Formula, Symmetry, Case, Functional, Remark, Result
SiTe, "Cmc2₁, #36", -3% biaxial strain in the (010) plane, PET-OMAD-S+D3(BJ) (machine-learned potential), doubtful: it relaxed to a cell whose proportions differ from the given one's by over 8%, "energy relative to the unstrained cell 10.73 meV/atom; mean in-plane stress, positive in tension -2.503 GPa"
Cu₃Ba₂, "R-3m, #166", -, MACE-MPA-0 (machine-learned potential), -, bulk modulus 26 GPa
Al₂IrRu₃Ti₂, "P4/mmm, #123", -, PBEsol, -, resistivity at 300 K 8.0 μΩ cm
MgAu2Ga, P4/mmm, -, r2SCAN, without LO-TO splitting, top optical phonon 230 cm⁻¹
SnZn₂Se₄, "I-4, #82", -, MACE-MPA-0 (machine-learned potential), -, shear modulus (Hill average) 19.58 GPa; Young's modulus (Hill average) 49.30 GPa; elastic constant C11 48.38 GPa; elastic constant C12 26.98 GPa; elastic constant C13 25.68 GPa; elastic constant C33 53.04 GPa
Be2SnGeP4, I-4, -1% biaxial strain in the (001) plane, PBEsol, -, lowest optical phonon at the zone centre (negative if imaginary) 110.5 cm⁻¹
GaZnLa, "P4/nmm, #129", -, HSE06, -, volume 24.1 Å³ per atom
AuSbTe, "C2/c, #15", -, PBEsol, -, lowest optical phonon at the zone centre (negative if imaginary) 35.33 cm⁻¹